Computed values

Within PET-OMat-S (machine-learned potential), C3N4Nb4W3 (P3m1) is found to have an elastic tensor component C44 of 186.2 GPa and a Poisson's ratio (Hill) of 0.239. In3Ir2Ti3 (P-62m) was studied in PET-MAD-S 1.6 (machine-learned potential), where its elastic tensor component C44 equals 69.25 GPa, its Poisson's ratio (Hill) equals 0.302, its longitudinal acoustic velocity (polycrystalline average) equals 4.675 km s⁻¹, its aggregate shear-wave velocity VS equals 2.491 km s⁻¹ and its Debye temperature from elastic constants equals 317.9 K.